Experiment gives unstrained BeTe (F-43m) a band gap of 2.8 eV (indirect). According to HSE, BeTe in F-43m (uniaxial strain ε = +1% along [001]) has a calculated band gap of 2.67 eV.
According to r²SCAN, Ba2LaO6Sb in Fm-3m has a D_calc of 6.440 g cm⁻³, a mean NN distance of 2.241 Å, a lattice parameter a of 8.668 Å and a mean distance d_avg of the 6 nearest atoms from the La site of 2.344 Å.